Compound & System & Functional & Remark & s contribution to the local spin moment in the PAW sphere [electrons] & on-site p spin magnetisation within the PAW radius [electrons] & d contribution to the atomic spin moment inside the PAW sphere [electrons] \\
\hline
a-InGaZnO4 at a low density of 4.75 g/cm³ & Ga atom (neighbours O at 1.82, 1.86, 1.87 and 1.87 Å; nearest metal Ga at 2.85 Å; 4.71 Å from the defect) at an O vacancy (charge +1; the missing O was bonded to 1 In, 1 Ga and 1 Zn; nearest metals Zn at 1.9 Å, In at 2.1 Å, Ga at 2.1 Å, Ga at 3.1 Å and Zn at 3.7 Å) & r²SCAN & a learned potential made the glass; this form is never the stable one in HSE06 & 0.002 & 0.003 & 0.002 \\